{"compound": "monoclinic HfO2", "space_group": "P21/c", "system": "F on O's site next to In on Hf's site", "method": "DFT-HSE06", "total spin moment for q = +1 [Bohr magnetons]": 1, "total spin moment for q = 0 [Bohr magnetons]": 0, "total spin moment for q = -2 [Bohr magnetons]": 0}